Calculated properties

crystal  case  method  remark  result
monoclinic HfO2  Mg dopant on a Hf site next to a Sn dopant on a Hf site, minimum-energy configuration at every charge state  HSE  not checked against measurements  Ω_rel at q = 0 -0.9 Å^3; slope of the defect formation energy versus biaxial strain in the (001) plane (tensile positive) for charge state 0 39 meV/%; strain derivative of the defect formation energy under uniaxial tension along [100], charge state 0 -13 meV/%
hydroxylated monoclinic ZrO2(-111), with 4.5 bridging OH per nm²  C atom (in C6H18N3O3Zr; bonded to 2 H, N and O) of the adsorbed product of the step O-Zr(NMe2)3* + O3 → O-Zr(NMe2)2(NMeCH2-OOOH)* (earlier: Zr(NMe2)4 binds at O-H and loses NMe2 as HNMe2), coverage 0.75 per nm²  HSE06 ΔSCF on r2SCAN+rVV10 geometries  not checked against measurements; the product may have lower forms  C 1s core-level binding-energy shift relative to C bonded to 3 H and N in gaseous Zr(NMe2)4, averaged over 8 such atoms 0.99 eV